## wurtzite gallium nitride (No. 186), rhodium in an interstitial position, charge 0, spin 1/2, about C1 symmetry, nucleus: N with 4 Ga at 1.91 to 2.12 Å and 1 Rh at 2.29 Å, 2.29 Å from the atom with the most spin
r²SCAN on HSE06 geometries results
remark: in a test radical the isotropic part was over 25% off the all-electron value
¹⁴N Fermi contact hyperfine constant: 15.0 MHz
dipolar hyperfine coupling T of ¹⁴N (A∥ = A_iso + 2T): 3.72 MHz

## surface reaction CH3(a) → CH2(a) + H(a) on Mo(321) with CH3 preadsorbed at 7.2 nm⁻², in-plane cell area 1.11 nm²
RPBE//rev-vdW-DF2 results
remark: not checked against measurements; the search may have missed a lower arrangement of the layer
ΔE_rxn (species adsorbed separately): -0.46 eV

## a-InZnO (In:Zn = 1:3), O atom (bonded to 2 In and 3 Zn; to 1 In and 3 Zn without the defect; 3.81 Å from the defect) at interstitial H (charge -1; as a hydroxyl; nearest metals In at 2.6 Å, Zn at 2.7 Å, In at 2.7 Å, Zn at 2.9 Å and Zn at 2.9 Å)
HSE06 on r²SCAN geometries results
remark: such values missed their lab check; a learned potential made the glass; it may ionize in a larger cell; metals trap two of the electrons, and in HSE06 such forms are almost never as stable as charge +1; includes a lasting rearrangement of the glass
nuclear quadrupole coupling constant C_Q of ¹⁷O: -2.87 MHz

## cleavage of the Ge–O bond by HF in water for the Ge(SiH3)3-OH cluster model of SiGe, microsolvated by 3 additional H2O, c(etchant) = 1 mol/L, direct path without an adduct
B3LYP-D4/C-PCM results
remark: this method missed its lab check
G(top) − G(bottom) at 25 °C for the two points that set the ωB97M-V barrier: 66.8 kJ/mol

## molybdenum phosphide (MoP) (No. 187), dissolved Pt, element-rich limits at μi = μi(pure element) or where a vacancy formation energy reaches zero, other compounds neglected
DFT (r2SCAN) results
remark: this method missed its lab check
Mo-rich equilibrium activation enthalpy of diffusion via V_P, with its most stable site as the zero of energy: 3.35 eV
equilibrium Ea for P-vacancy-assisted diffusion from the ground-state site, P-rich: 7.15 eV

## bixbyite yttrium oxide, hafnium-for-yttrium substitution next to a fluorine-for-oxygen substitution, charge -1, spin 1/2, on the Y site with 6 O at a mean 2.28 Å, about C1 symmetry, nucleus: O with 4 Y at 2.23 to 2.28 Å, 4.06 Å from the atom with the most spin
hybrid DFT (HSE06) results
p-projected spin magnetization within the atom's PAW sphere: 0.013 electrons

## polar Pca2₁ phase of ZrO2 with 6.25 cat.% La and compensating vacancies on 1.56% of O sites, on a (001) polar-phase template at -1% epitaxial strain, in its own energetically favored orientation, one Zr30La2O63 quasirandom configuration
DFT (r2SCAN) results
remark: not checked against measurements
shortest pseudocubic lattice parameter: 5.048 Å
pseudocubic lattice parameter bpc, with apc ≤ bpc ≤ cpc: 5.177 Å
longest pseudocubic lattice constant: 5.264 Å

## β-Si3N4(0001) surface terminated with 6.0 NH2 and 6.0 NH per nm², band of the umbrella of CH3 bonded to O (2 modes per cell) at the reacting site after the step N-H* + Si(nPr)(OMe)3 → N-Si(nPr)(OMe)2* + MeOH, in-plane cell area of 1.5 nm²
DFT (PBEsol) results
remark: such values missed their lab check in r2SCAN+rVV10; the product may have lower forms
intensity-weighted ⟨ν̃_harm⟩: 1404 cm⁻¹

## wurtzite aluminum nitride, carbon-for-aluminum substitution, net spin moment: 1 μB for charge +2, 0 μB for charge +1
DD-r²SCAN results
remark: one vibration describes it poorly; such barriers missed their lab check, and real ones can be far lower
classical hole trapping barrier from configuration-coordinate potential energy curves, defect charge +1 before capture: 0.48 eV

## wurtzite zinc oxide (No. 186), nitrogen-for-oxygen substitution next to a copper-for-zinc substitution, charge -1, spin 1/2, about C3v symmetry, nucleus: Zn with 4 O at 1.95 to 1.98 Å, 3.25 Å from the atom with the most spin, mean of 3 alike
hybrid DFT (HSE06) results
remark: the isotropic part lacks core polarization
⁶⁷Zn isotropic hyperfine interaction A_iso: 1.84 MHz
⁶⁷Zn anisotropic hyperfine constant b (A∥ = a + 2b): 0.30 MHz

## pre-reaction complex of the gas-phase protolysis RuOF4 + HCOOH → RuO(HCOO)F3 + HF, singlet state
PW6B95-D3(BJ)//ωB97X-D3(BJ) results
remark: not checked against measurements
relative enthalpy at 298 K (vs. separated reactants): -54.7 kJ/mol

## an N dangling bond (backed by two Si) with added F near the interface of Si3N4 on the polar faces of Al0.25Ga0.75N, 1.8 Å into the amorphous Si3N4 from interface 2, the N face, (000-1), of Al0.25Ga0.75N against Si3N4
hybrid DFT (HSE06) results
remark: one site in one model; the site was built around H, so may be tight; a lower structure may be missing; the passivant doesn't stay bonded at the defect; the defect moves or rebonds away from this site; not checked against measurements
fluorine binding energy relative to the interstitial 4.7 Å inside amorphous Si3N4, with the Fermi level at the middle of the Al0.25Ga0.75N band gap (positive if bound): -0.39 eV
binding energy of F referenced to interstitial F (4.7 Å into the amorphous Si3N4), Fermi energy at the CBM of Al0.25Ga0.75N, positive = bound: -0.39 eV

## Ge DB (Ge_2Si back-bonded) near SiO2/relaxed Si0.25Ge0.75(001), 0.5 Å into the Si0.25Ge0.75 from interface 2, total charge 0, reaction: Ge• + H2O → Ge-OH + H
LC-ωPBE + transition-state theory with a kT/h prefactor results
remark: one path at one site in one model; the released atom ends up bonded, not free; an end point may not be fully relaxed; more than one step, with one saddle converged; not checked against measurements
common logarithm of the forward rate coefficient in s⁻¹, with zero-point correction, at 125 °C: -9.8
common logarithm of the forward rate coefficient in s⁻¹, with zero-point correction, at 400 °C: -0.3

## tantalum- and nitrogen-doped tetragonal Hf0.5Zr0.5O2 (space group P42/nmc) with Ta on 12.5% of the cation sites and N on 6.25% of the anion sites, σ = 0, single SQS configuration, Hf14Zr14Ta4O60N4
DFT (LDA) results
remark: not checked against measurements
shortest pseudocubic lattice parameter: 5.005 Å
pseudocubic lattice parameter bpc, with apc ≤ bpc ≤ cpc: 5.033 Å
longest pseudocubic lattice constant: 5.121 Å

## platinum (Pt) (No. 225), free-standing 0.68 nm thick (111) film, 3 atomic layers thick, top surface covered by an ordered nitrogen overlayer at 7.5 atoms nm⁻², T = 300 K, current ∥ [1-21]
PBEsol + non-self-consistent spin-orbit coupling results
remark: not checked against measurements
ballistic conductance per unit width at E − EF = -0.2 eV: 8.73 G₀/nm
ballistic conductance per unit width at E − EF = -0.1 eV: 8.49 G₀/nm
ballistic conductance per unit width at E − EF = +0.1 eV: 8.27 G₀/nm
ballistic conductance per unit width at E − EF = +0.2 eV: 8.13 G₀/nm

## amorphous In-Ga-Zn oxide (In:Ga:Zn = 10:1:1), O atom (bonded to 3 In and 1 Ga; 3.86 Å from the defect) at an O vacancy (charge +2; the missing O was bonded to 2 In and 1 Zn; nearest metals Zn at 1.9 Å, In at 2.2 Å, In at 2.3 Å, In at 3.2 Å and In at 3.5 Å)
DFT (r2SCAN) results
remark: not checked against measurements; a learned potential made the glass; without the cell's charged background, about 0.2 eV higher per unit of positive charge; with the core hole its sign may differ
initial-state chemical shift of the O 1s binding energy from its mean in the defect-free film: 1.07 eV
O 1s binding energy shift without final-state effects, relative to the same atom in the absence of the defect: 0.60 eV

## amorphous indium gallium zinc oxide with an atomic ratio of In:Ga:Zn = 2:3:1, O atom (bonded to 2 In and 1 Ga at 1.85 to 2.14 Å), defect-free quenched configuration #4
LAK on r²SCAN geometries results
remark: such values missed their lab check; a learned potential made the glass
nuclear quadrupole coupling constant C_Q of ¹⁷O: 4.43 MHz

## bare MgO(100) surface, surface O atom (bonded to 4 Mg, and to Ta of the adsorbate; 0.7 Å above the adsorbate-free surface's top heavy atom) beside intact adsorbed TaCl5, surface coverage 0.71 nm⁻²
HSE06 ΔSCF on r²SCAN+rVV10 geometries results
remark: its lab check passed, but had no case like this; a bond of the surface opens
binding energy Eb of the oxygen 1s level with respect to the vacuum level of the surface without adsorbates (calibrated to one measured line): 535.27 eV
O 1s relative binding energy (substrate line set to zero): 1.58 eV

## amorphous In-Ga-Zn oxide (In:Ga:Zn = 1:4:1), Zn atom (bonded to 4 O at 1.97 to 2.07 Å), defect-free, quenched sample 3
r²SCAN with semicore states results
remark: such values missed their lab check; a learned potential made the glass
C_Q (e²qQ/h) of ⁶⁷Zn: -11.9 MHz

## Ga vacancy near the interface of coherently strained Al0.25Ga0.75N on GaN(0001), depth 1.6 Å in GaN, interface 2 = N-polar (000-1) GaN meeting Al0.25Ga0.75N, 4 N nearest neighbours
hybrid DFT (HSE06) results
remark: one site in one model; the defect moves or rebonds away from this site; this method missed its lab check
isotropic 14N hyperfine splitting constant of the atom bearing the most spin density, in the +4 charge state: 31.2 MHz

## aqueous conversion of [Cd(C2H3O2)2(H2O)3] (distorted octahedral, singlet, ligand bound by 3 carboxyl O) to [Cd(C2H3O2)2(H2O)2] (octahedral, singlet, ligand bound by 4 carboxyl O), balanced by liquid water; ligand, in any protonation state: acetate
ωB97M-V/SMD//B3LYP-D4 with no outer waters results
remark: not checked against measurements
standard Gibbs free energy change at 25 °C: -4.0 kJ/mol

## alpha-quartz SiO2 (P3221), Ge on Si's site next to a vacancy of O, net spin 0 μB at charge +2 and 1 μB at charge +1
hybrid DFT (HSE06) results
remark: one charge is never the lowest (negative U); an unsure charge correction
(2+/+) thermodynamic transition level above the valence band edge: 2.28 eV
(2+/+) thermodynamic transition level below the conduction band edge: 5.54 eV

## zinc-blende GaAs (F-43m), N on As's site next to Se on As's site, charge +1, Cs symmetry, local vibrational mode: the highest of 3
DFT (r2SCAN) results
harmonic ¹⁴N → ¹⁵N isotope shift for the defect N atom: -15.1 cm⁻¹

## surface-hydroxylated anatase TiO2(001) (4.7 OH_t/nm²), surface O atom (bonded to H and 2 Ti; 1.3 Å below the adsorbate-free surface's top heavy atom) beside intact adsorbed Si(nPr)(OMe)3, surface coverage 0.78 nm⁻²
HSE06 ΔSCF on r²SCAN+rVV10 geometries results
remark: its lab check passed, but had no case like this; the real surface's full reconstruction is left out
binding energy Eb of the oxygen 1s level with respect to the vacuum level of the surface without adsorbates (calibrated to one measured line): 537.16 eV
O 1s relative binding energy (substrate line set to zero): 1.40 eV